Simulation summary

Task: estimate the HSE06 ΔSCF on r²SCAN+rVV10 geometries result for a surface O atom (bonded to Si, and to Si of the adsorbate; 0.1 Å above the adsorbate-free surface's top heavy atom) beside the adsorbed product of the step O-SiH2(NEt2)* + N2O → O-SiH(NEt2)(OH)* + N2 (earlier: SiH2(NEt2)2 binds at O-H and loses NEt2 as HNEt2) on α-cristobalite SiO2(101) surface with 4.9 single silanol groups per nm² (surface concentration Γ = 0.61 nm⁻²) (remark: its lab check passed, but had no case like this; the product may have lower forms).
Answer: O 1s core-electron binding energy (CEBE) from the adsorbate-free substrate's vacuum level on a scale anchored to one measured line 537.82 eV and XPS chemical shift of O 1s from the substrate component -0.13 eV

Task: estimate the PBEsol ΔSCF on r²SCAN+rVV10 geometries result for a surface O atom (bonded to 2 Al, and to Si of the adsorbate; 0.1 Å above the adsorbate-free surface's top heavy atom; one of 2 alike) beside the adsorbed product of the step O-H* + O-SiMe2(NMe2)* → (O)2SiMe2* + HNMe2 (earlier: SiMe2(NMe2)2 binds at O-H and loses NMe2 as HNMe2) on hydroxylated α-Al2O3(0001) slab carrying 15.3 bridging OH groups per square nanometer of surface (surface concentration Γ = 0.73 nm⁻²) (remark: its lab check passed, but had no case like this; the product may have lower forms).
Answer: O 1s core-electron binding energy (CEBE) from the adsorbate-free substrate's vacuum level on a scale anchored to one measured line 534.80 eV and XPS chemical shift of O 1s from the substrate component 0.45 eV

Task: estimate the HSE06 ΔSCF on r²SCAN+rVV10 geometries result for an O atom (in HMoO3; bonded to Mo, and to Hf of the surface; one of 2 alike) of the adsorbed product of the step O-MoO2Cl* + H2O → O-MoO2(OH)* + HCl (earlier: MoO2Cl2 binds at O-H and loses Cl as HCl) on hydroxylated m-HfO2(-111) with terminal and bridging OH coverages of 2.3 and 2.3 nm⁻² (surface concentration Γ = 0.76 nm⁻²) (remark: its lab check passed, but had no case like this; the product may have lower forms).
Answer: O 1s core-electron binding energy (CEBE) from the adsorbate-free substrate's vacuum level on a scale anchored to one measured line 535.93 eV and XPS chemical shift of O 1s from the substrate component 0.73 eV

Q: What does RPBE ΔSCF on r²SCAN+rVV10 geometries give for an O atom (bonded to C) of intact adsorbed tricarbonyl(1,3-cyclohexadiene)ruthenium on p(2×1)-O/Mo(110) (0.5 ML, threefold hollow) (surface concentration Γ = 0.89 nm⁻²) (remark: its lab check passed, but had no case like this; at best metastable, as a reacted form is lower)?
A: The O 1s XPS peak position on a Fermi-referenced binding-energy scale calibrated with one measured line is 532.87 eV.

Q: What does r²SCAN ΔSCF on r²SCAN+rVV10 geometries give for a surface O atom (bonded to Ir, and to W of the adsorbate; 0.8 Å above the adsorbate-free surface's top heavy atom) beside reacted WCl6 (split into Cl5W (on Ir and O) and Cl (on Ir)) on Ir(111) with one fcc-bound O atom per four top-layer Ir atoms (2×2 periodicity) (surface concentration Γ = 0.98 nm⁻²) (remark: its lab check passed, but had no case like this; other products may be lower)?
A: The O 1s XPS peak position on a Fermi-referenced binding-energy scale calibrated with one measured line is 530.60 eV.

Task: estimate the HSE06 ΔSCF on r²SCAN+rVV10 geometries result for a surface O atom (bonded to Ga, and to C of the adsorbate; level with the adsorbate-free surface's top heavy atom) beside intact adsorbed hexafluoroacetylacetone (enol) on bare amorphous InGaZnO4 (coverage 0.86 per nm²) (remark: its lab check passed, but had no case like this; one small patch, and a learned potential made the glass; at best metastable, as a reacted form is lower; a bond of the surface opens).
Answer: O 1s core-electron binding energy (CEBE) from the adsorbate-free substrate's vacuum level on a scale anchored to one measured line 537.79 eV and XPS chemical shift of O 1s from the substrate component 1.74 eV

Task: estimate the r²SCAN ΔSCF on r²SCAN+rVV10 geometries result for an O atom (in C2H3O2, which has no bond to the surface; bonded to C; accepting 2 H bonds from N; one of 2 alike) of reacted acetic acid (split into C2H3O2 (with no bond to the surface) and H (on N)) on AlN(0001), with NH2 on three in four of the top Al atoms and NH3 on the rest (coverage 1.00 per nm²) (remark: its lab check passed, but had no case like this; the slab has an unscreened polarization field; the slab's own field lowers the top's lines by roughly 0.55 eV against the substrate's; other products may be lower).
Answer: O 1s core-electron binding energy (CEBE) from the adsorbate-free substrate's vacuum level on a scale anchored to one measured line 534.55 eV

Task: estimate the PBEsol ΔSCF on r²SCAN+rVV10 geometries result for an O atom (in C5O5W; bonded to C, and to Al of the surface) of reacted W(CO)6 (split into C5O5W (on Al and Ni) and CO (on Ni)) on bare (110) face of NiAl (surface concentration Γ = 1.08 nm⁻²) (remark: its lab check passed, but had no case like this; other products may be lower).
Answer: O 1s XPS peak position on a Fermi-referenced binding-energy scale calibrated with one measured line 531.89 eV

Q: What does LAK ΔSCF on r²SCAN geometries give for an O atom (bonded to 3 Hf at 2.00 to 2.08 Å; 3.1 Å from the defect's centre; 4.4 Å into the monoclinic HfO2(010) from the electrode's outer plane) at interstitial O (1.7 Å into the monoclinic HfO2(010) from the electrode's outer plane) in a stack of m-HfO2(010) with TiN(001) top and bottom electrodes and 3.7 additional O atoms per nm² (remark: atoms' shifts narrowly missed their lab check; one small model of the interface; includes a wider rearrangement of the stack; the oxide's binding energies are probably too high)?
A: The Fermi-level-referenced O 1s binding energy (calibrated with one measured line) is 530.74 eV.

Q: What does r²SCAN ΔSCF on r²SCAN+rVV10 geometries give for an O atom (in C2H5O; bonded to C, and to 3 Ta of the surface) of reacted EtOH (split into C2H5O (on Ta) and H (on Ta)) on clean Ta(110) surface (surface concentration Γ = 0.81 nm⁻²) (remark: other products may be lower)?
A: The O 1s XPS peak position on a Fermi-referenced binding-energy scale calibrated with one measured line is 532.29 eV.

Task: estimate the LAK ΔSCF on r²SCAN geometries result for an O atom (bonded to 2 Si at 1.62 to 1.64 Å with an angle of 142°; 3.5 Å into the amorphous SiO2 from the electrode's outer plane) in a stack of amorphous SiO2 between TiN(001) electrodes with 1.7 more O per nm² (remark: atoms' shifts narrowly missed their lab check; one small model of the interface; the oxide's binding energies are probably too high).
Answer: Fermi-level-referenced O 1s binding energy (calibrated with one measured line) 532.93 eV

Task: estimate the LAK ΔSCF on r²SCAN geometries result for an O atom (bonded to 1 Al at 1.80 Å, 1 W at 2.01 Å and 1 Zr at 2.20 Å; bonded to the added Al; 1.9 Å into the orthorhombic Hf0.5Zr0.5O2 from the electrode's outer plane that the polarization points towards) at Al on Zr's site (3.1 Å into the orthorhombic Hf0.5Zr0.5O2 from the electrode's outer plane that the polarization points towards) in a stack of W(001)/Hf0.5Zr0.5O2 (orthorhombic)/W(001) + 6.0 O/nm² (remark: atoms' shifts narrowly missed their lab check; one small model of the interface; the stack has a lower, rebuilt form; the oxide's binding energies are probably too high).
Answer: Fermi-level-referenced O 1s binding energy (calibrated with one measured line) 530.15 eV

Task: estimate the r²SCAN ΔSCF on r²SCAN+rVV10 geometries result for fluorinated anatase TiO2(101), with 5.2 terminal F and 5.2 bridging F per nm² (remark: its lab check passed, but had no case like this).
Answer: interior O 1s BE (depth ≈ 8 Å, vs. E_vac, one-point calibration to experiment) 537.34 eV

Q: What does PBEsol ΔSCF on r²SCAN+rVV10 geometries give for an O atom (in C5H8O2; bonded to C, and to Si of the surface; accepting an H bond from O) of reacted acetylacetone (enol) (inserted into a surface Si-Si bond) on dimerized Si(100) (2×1) fully covered by OH/H pairs, one per dimer, with the OH groups in line along one side of the row (surface concentration Γ = 0.85 nm⁻²) (remark: other products may be lower)?
A: The O 1s core-electron binding energy (CEBE) from the adsorbate-free substrate's vacuum level on a scale anchored to one measured line is 536.43 eV.

Q: What does RPBE ΔSCF on r²SCAN+rVV10 geometries give for an O atom (in C4MoO4; bonded to C and Mo) of reacted Mo(CO)6 (split into C4MoO4 (on Rh) and 2 × CO (on Rh)) on clean Rh(111) surface (surface concentration Γ = 1.01 nm⁻²) (remark: its lab check passed, but had no case like this; other products may be lower)?
A: The O 1s XPS peak position on a Fermi-referenced binding-energy scale calibrated with one measured line is 530.85 eV.

Q: What does HSE06 ΔSCF on r²SCAN+rVV10 geometries give for a hydroxylated m-ZrO2(-111) slab with 4.5 bridge-bonded OH per nm² of surface (remark: its lab check passed, but had no case like this)?
A: The interior O 1s BE (depth ≈ 5 Å, vs. E_vac, one-point calibration to experiment) is 534.63 eV.